Computed values

Compound, Symmetry, Theory, r2SCAN frequency of the lowest optical mode at Γ (negative values denote imaginary frequencies) [cm-1], Highest Γ-point phonon frequency without LO-TO splitting (r2SCAN) [cm-1], Minimum r2SCAN phonon frequency at cell-doubling zone-boundary points (negative if imaginary) [cm-1], "Softest unstable phonon frequency calculated with the r2SCAN functional (negative, or 0 if there is none) [cm-1]", Maximum phonon frequency (r2SCAN) [cm-1], Mode-averaged phonon frequency ω_avg from the r2SCAN meta-GGA [cm-1]
yttrium oxytungstate (Y₂WO₆), No. 136, "r2SCAN, harmonic", 71, 842, 21, 0, 842, 346